Task: estimate the LDA result for In_i^{0} in monoclinic In3Ga3AlSb7 [Cm, monoclinic] (simulation box of 42 atoms).
Answer: computed ε(lowest unoccupied) − ε(highest occupied) 0.000 eV